{"formula": "Li3Au(OH)2", "sg": "Pmmn", "xc": "r²SCAN+D4", "density [g/cm³]": 4.39, "energy above competing phases [meV/atom]": 122}
{"formula": "In2MgO8Si2", "sg": "P2_1/c", "xc": "r2SCAN", "density [g/cm³]": 4.61, "cohesive energy [eV/atom]": 5.54}
{"formula": "SSiTi", "sg": "I4/mmm", "xc": "PBEsol", "density [g/cm³]": 4.11, "states at Fermi level [per eV per atom]": 0.62}
{"formula": "Br3Cl3Li4Na2", "sg": "Cm", "xc": "PBEsol", "density [g/cm³]": 2.34}
{"formula": "CoGe3Nb4", "sg": "I4/mcm", "xc": "r2SCAN", "density [g/cm³]": 8.57, "energy above competing phases [meV/atom]": 103, "cohesive energy [eV/atom]": 5.69, "states at Fermi level [per eV per atom]": 0.55}
{"formula": "B2H6Sr", "sg": "R3m", "xc": "r²SCAN+rVV10", "density [g/cm³]": 2.09, "energy above competing phases [meV/atom]": 26, "cohesive energy [eV/atom]": 3.59}
{"formula": "PbSnS2", "sg": "Pmc21", "xc": "r²SCAN+rVV10", "density [g/cm³]": 6.42, "energy above competing phases [meV/atom]": -2, "cohesive energy [eV/atom]": 3.78, "measured": "PbSnS2 (teallite, Pnma): density = 6.567 g/cm³ (calculated from X-ray cell)"}
{"formula": "CsRh2S2", "sg": "I4/mmm", "xc": "r2SCAN", "density [g/cm³]": 6.02, "energy above competing phases [meV/atom]": 136, "cohesive energy [eV/atom]": 4.13, "states at Fermi level [per eV per atom]": 0.70}